DFT results

compound; space group; case; functional; result; lab value
YNi4Al; Cmmm; -; r²SCAN; "density 7.02 g/cc; formation energy with respect to competing phases -29 meV per atom; cohesive energy 4.88 eV per atom; density of states at the Fermi level 0.49 per eV per atom"; -
Ca3GeN3; R-3; -; r²SCANh; "computed minimum direct energy gap 1.65 eV; computed Eg (with SOC) 1.26 eV; density 3.47 g/cc; formation energy with respect to competing phases -5 meV per atom"; -
La2PoI2; P-3m1; -; vdW-DF3-opt2; formation energy per atom -1.4 eV per atom; -
Dy2MgCo2; Immm; -; r²SCAN; bulk modulus B 67 GPa; -
rhombohedral BaTiO3; -; -; HSE06; computed electronic band gap 3.8 eV; BaTiO3 (tetragonal, P4mm): band gap 3.2 eV (approximate)
Zr2InN; P63/mmc; (10-10) surface; r²SCAN; adsorption energy of intact H2 (r²SCAN) -0.23 eV; -
Pt5Se4; P21/c; (10-3) surface; r²SCAN; work function Φ 5.3 eV; -
CePd5As; R-3; -; r²SCAN; computed electronic band gap 0.0 eV; -